Calculated properties

Task: estimate the RPA+ on HSE06's orbitals result for Heᵢ migration in GaSb (neutral).
Answer: 3D migration barrier 0.58 eV

Q: What does r2SCAN with HSE06 band edges give for antisite Li on the Mg sublattice in Li₂MgSi in P-43m, No. 215 (Wyckoff position 3c at (0, 0.5, 0.5), growth conditions giving the defect its lowest formation energy)?
A: The energy of defect formation with the Fermi level at the gap centre is -0.08 eV.